Simulation summary

crystal; case; method; remark; result
zinc–tungsten neutral-atom pair in isolation; lowest state found, head-on (180° c.m. scattering), c.m. energies; scalar-relativistic PBE0; "not checked against measurements; lacks spin-orbit coupling, which matters here"; "r_min(E = 1 eV) 2.086 Å; r_min(E = 3 eV) 1.916 Å; r_min(E = 10 eV) 1.656 Å; r_min(E = 30 eV) 1.383 Å; r_min(E = 100 eV) 1.104 Å"
an isolated pair of neutral Nb and In atoms; lowest electronic state found, head-on collision, by centre-of-mass energy; scalar-relativistic CCSD(T); not checked against measurements; "r_min(E = 1 eV) 2.129 Å; r_min(E = 3 eV) 2.009 Å; r_min(E = 30 eV) 1.506 Å; r_min(E = 100 eV) 1.200 Å; r_min(E = 300 eV) 0.937 Å; r_min(E = 1000 eV) 0.698 Å"
krypton–zirconium neutral-atom pair in isolation; lowest state found, head-on (180° c.m. scattering), c.m. energies; scalar-relativistic MP2; not checked against measurements; "r_min(E = 1 eV) 2.431 Å; r_min(E = 3 eV) 2.124 Å; r_min(E = 10 eV) 1.796 Å; r_min(E = 30 eV) 1.495 Å; r_min(E = 100 eV) 1.175 Å; r_min(E = 300 eV) 0.894 Å"
an isolated pair of neutral Ti and V atoms; lowest electronic state found, head-on collision, by centre-of-mass energy; scalar-relativistic Hartree-Fock; not checked against measurements; "r_min(E = 10 eV) 1.489 Å; r_min(E = 30 eV) 1.185 Å; r_min(E = 100 eV) 0.913 Å; r_min(E = 300 eV) 0.695 Å; r_min(E = 1000 eV) 0.4955 Å; r_min(E = 3000 eV) 0.3315 Å"
sulfur–nickel neutral-atom pair in isolation; lowest state found, head-on (180° c.m. scattering), c.m. energies; scalar-relativistic CCSD(T); "not checked against measurements; less sure, as one determinant describes the pair poorly"; r_min(E = 300 eV) 0.684 Å
iron–barium neutral-atom pair in isolation; lowest state found, head-on (180° c.m. scattering), c.m. energies; scalar-relativistic r2SCAN; not checked against measurements; "r_min(E = 1 eV) 1.820 Å; r_min(E = 3 eV) 1.711 Å; r_min(E = 10 eV) 1.533 Å; r_min(E = 30 eV) 1.321 Å; r_min(E = 100 eV) 1.074 Å; r_min(E = 300 eV) 0.857 Å"
an isolated pair of neutral Br and Ba atoms; lowest electronic state found, head-on collision, by centre-of-mass energy; scalar-relativistic PBE0; not checked against measurements; "r_min(E = 1 eV) 2.082 Å; r_min(E = 3 eV) 2.002 Å; r_min(E = 10 eV) 1.821 Å; r_min(E = 30 eV) 1.569 Å; r_min(E = 100 eV) 1.242 Å; r_min(E = 300 eV) 0.949 Å"
an isolated pair of neutral P and Sc atoms; lowest electronic state found, head-on collision, by centre-of-mass energy; scalar-relativistic ωB97M-V; not checked against measurements; "r_min(E = 1 eV) 1.714 Å; r_min(E = 3 eV) 1.631 Å; r_min(E = 10 eV) 1.440 Å; r_min(E = 30 eV) 1.199 Å; r_min(E = 100 eV) 0.940 Å; r_min(E = 300 eV) 0.688 Å"
zirconium–silver neutral-atom pair in isolation; lowest state found, head-on (180° c.m. scattering), c.m. energies; scalar-relativistic LDA; not checked against measurements; "r_min(E = 1 eV) 1.930 Å; r_min(E = 3 eV) 1.831 Å; r_min(E = 10 eV) 1.638 Å; r_min(E = 30 eV) 1.413 Å; r_min(E = 100 eV) 1.148 Å; r_min(E = 300 eV) 0.916 Å"
nitrogen–chromium neutral-atom pair in isolation; lowest state found, head-on (180° c.m. scattering), c.m. energies; scalar-relativistic LDA; not checked against measurements; "r_min(E = 1 eV) 1.153 Å; r_min(E = 3 eV) 1.117 Å; r_min(E = 10 eV) 1.026 Å; r_min(E = 30 eV) 0.888 Å; r_min(E = 100 eV) 0.708 Å; r_min(E = 300 eV) 0.537 Å"
an isolated pair of neutral B and Mg atoms; lowest electronic state found, head-on collision, by centre-of-mass energy; scalar-relativistic MP2; not checked against measurements; "r_min(E = 1 eV) 1.801 Å; r_min(E = 3 eV) 1.565 Å; r_min(E = 10 eV) 1.260 Å; r_min(E = 30 eV) 0.918 Å; r_min(E = 100 eV) 0.625 Å; r_min(E = 300 eV) 0.4296 Å"
an isolated pair of neutral Ba and Os atoms; lowest electronic state found, head-on collision, by centre-of-mass energy; scalar-relativistic r2SCAN; "not checked against measurements; lacks spin-orbit coupling, which matters here"; "r_min(E = 1 eV) 1.884 Å; r_min(E = 3 eV) 1.818 Å; r_min(E = 10 eV) 1.676 Å; r_min(E = 30 eV) 1.491 Å; r_min(E = 100 eV) 1.249 Å"
an isolated pair of neutral Se and Rh atoms; lowest electronic state found, head-on collision, by centre-of-mass energy; scalar-relativistic PBE0; not checked against measurements; "r_min(E = 1000 eV) 0.636 Å; r_min(E = 3000 eV) 0.4591 Å"
cobalt–rhenium neutral-atom pair in isolation; lowest state found, head-on (180° c.m. scattering), c.m. energies; scalar-relativistic MP2; "not checked against measurements; lacks spin-orbit coupling, which matters here; less sure, as one determinant describes the pair poorly; far from CCSD(T), as second order isn't enough"; r_min(E = 3 eV) 1.534 Å
isolated neutral Ni–Ni atom pair; lowest state found, head-on (180° c.m. scattering), c.m. energies; scalar-relativistic Hartree-Fock; not checked against measurements; "r_min(E = 3 eV) 1.945 Å; r_min(E = 10 eV) 1.543 Å; r_min(E = 30 eV) 1.231 Å; r_min(E = 100 eV) 0.957 Å; r_min(E = 300 eV) 0.733 Å; r_min(E = 1000 eV) 0.526 Å"
niobium–thallium neutral-atom pair in isolation; lowest state found, head-on (180° c.m. scattering), c.m. energies; scalar-relativistic PBE0; not checked against measurements; "r_min(E = 300 eV) 0.985 Å; r_min(E = 1000 eV) 0.739 Å; r_min(E = 3000 eV) 0.538 Å"
hydrogen–hafnium neutral-atom pair in isolation; lowest state found, head-on (180° c.m. scattering), c.m. energies; scalar-relativistic ωB97M-V; "not checked against measurements; lacks spin-orbit coupling, which matters here"; "r_min(E = 1 eV) 1.241 Å; r_min(E = 3 eV) 1.153 Å; r_min(E = 10 eV) 0.975 Å; r_min(E = 30 eV) 0.764 Å; r_min(E = 100 eV) 0.540 Å"
osmium–gold neutral-atom pair in isolation; lowest state found, head-on (180° c.m. scattering), c.m. energies; scalar-relativistic MP2; not checked against measurements; r_min(E = 300 eV) 1.017 Å
zinc–zirconium neutral-atom pair in isolation; lowest state found, head-on (180° c.m. scattering), c.m. energies; scalar-relativistic PBE0; not checked against measurements; "r_min(E = 1 eV) 2.114 Å; r_min(E = 3 eV) 1.920 Å; r_min(E = 10 eV) 1.633 Å; r_min(E = 30 eV) 1.349 Å; r_min(E = 100 eV) 1.058 Å; r_min(E = 300 eV) 0.819 Å"
sulfur–technetium neutral-atom pair in isolation; lowest state found, head-on (180° c.m. scattering), c.m. energies; scalar-relativistic CCSD(T); not checked against measurements; "r_min(E = 1 eV) 1.649 Å; r_min(E = 3 eV) 1.585 Å; r_min(E = 10 eV) 1.447 Å; r_min(E = 30 eV) 1.261 Å; r_min(E = 100 eV) 1.013 Å; r_min(E = 300 eV) 0.785 Å"
nickel–zirconium neutral-atom pair in isolation; lowest state found, head-on (180° c.m. scattering), c.m. energies; scalar-relativistic r2SCAN; not checked against measurements; "r_min(E = 300 eV) 0.799 Å; r_min(E = 1000 eV) 0.599 Å; r_min(E = 3000 eV) 0.4185 Å"
selenium–yttrium neutral-atom pair in isolation; lowest state found, head-on (180° c.m. scattering), c.m. energies; scalar-relativistic ωB97M-V; not checked against measurements; "r_min(E = 1 eV) 1.862 Å; r_min(E = 3 eV) 1.799 Å; r_min(E = 10 eV) 1.650 Å; r_min(E = 30 eV) 1.428 Å; r_min(E = 100 eV) 1.131 Å; r_min(E = 300 eV) 0.864 Å"
lithium–selenium neutral-atom pair in isolation; lowest state found, head-on (180° c.m. scattering), c.m. energies; scalar-relativistic CCSD(T); not checked against measurements; "r_min(E = 1 eV) 1.540 Å; r_min(E = 3 eV) 1.428 Å; r_min(E = 10 eV) 1.209 Å; r_min(E = 30 eV) 0.935 Å; r_min(E = 100 eV) 0.667 Å; r_min(E = 300 eV) 0.4676 Å"
magnesium–palladium neutral-atom pair in isolation; lowest state found, head-on (180° c.m. scattering), c.m. energies; scalar-relativistic MP2; not checked against measurements; r_min(E = 3000 eV) 0.3407 Å
an isolated pair of neutral C and S atoms; lowest electronic state found, head-on collision, by centre-of-mass energy; scalar-relativistic CCSD(T); not checked against measurements; "r_min(E = 1 eV) 1.157 Å; r_min(E = 3 eV) 1.127 Å; r_min(E = 10 eV) 1.051 Å; r_min(E = 30 eV) 0.923 Å; r_min(E = 100 eV) 0.713 Å; r_min(E = 300 eV) 0.4832 Å"
niobium–tungsten neutral-atom pair in isolation; lowest state found, head-on (180° c.m. scattering), c.m. energies; scalar-relativistic r2SCAN; "not checked against measurements; lacks spin-orbit coupling, which matters here"; "r_min(E = 1 eV) 1.676 Å; r_min(E = 3 eV) 1.624 Å; r_min(E = 10 eV) 1.514 Å; r_min(E = 30 eV) 1.361 Å; r_min(E = 100 eV) 1.147 Å"
magnesium–lead neutral-atom pair in isolation; lowest state found, head-on (180° c.m. scattering), c.m. energies; scalar-relativistic PBE0; "not checked against measurements; lacks spin-orbit coupling, which matters here"; "r_min(E = 1 eV) 2.125 Å; r_min(E = 3 eV) 1.946 Å; r_min(E = 10 eV) 1.658 Å; r_min(E = 30 eV) 1.361 Å; r_min(E = 100 eV) 1.060 Å"
argon–selenium neutral-atom pair in isolation; lowest state found, head-on (180° c.m. scattering), c.m. energies; scalar-relativistic PBE0; not checked against measurements; "r_min(E = 1 eV) 2.409 Å; r_min(E = 3 eV) 1.889 Å; r_min(E = 10 eV) 1.577 Å; r_min(E = 30 eV) 1.317 Å; r_min(E = 100 eV) 1.034 Å; r_min(E = 300 eV) 0.765 Å"
silicon–iron neutral-atom pair in isolation; lowest state found, head-on (180° c.m. scattering), c.m. energies; scalar-relativistic r2SCAN; not checked against measurements; "r_min(E = 1 eV) 1.602 Å; r_min(E = 3 eV) 1.513 Å; r_min(E = 10 eV) 1.338 Å; r_min(E = 30 eV) 1.123 Å; r_min(E = 100 eV) 0.884 Å; r_min(E = 300 eV) 0.671 Å"
an isolated pair of neutral Ni and Mo atoms; lowest electronic state found, head-on collision, by centre-of-mass energy; scalar-relativistic CCSD(T); not checked against measurements; "r_min(E = 10 eV) 1.451 Å; r_min(E = 3000 eV) 0.4242 Å"
carbon–iron neutral-atom pair in isolation; lowest state found, head-on (180° c.m. scattering), c.m. energies; scalar-relativistic MP2; "not checked against measurements; far from CCSD(T), as second order isn't enough"; "r_min(E = 1 eV) 1.137 Å; r_min(E = 3 eV) 1.098 Å; r_min(E = 10 eV) 1.003 Å; r_min(E = 30 eV) 0.865 Å"
an isolated pair of neutral B and Co atoms; lowest electronic state found, head-on collision, by centre-of-mass energy; scalar-relativistic r2SCAN; not checked against measurements; "r_min(E = 300 eV) 0.497 Å; r_min(E = 1000 eV) 0.3148 Å; r_min(E = 3000 eV) 0.1939 Å"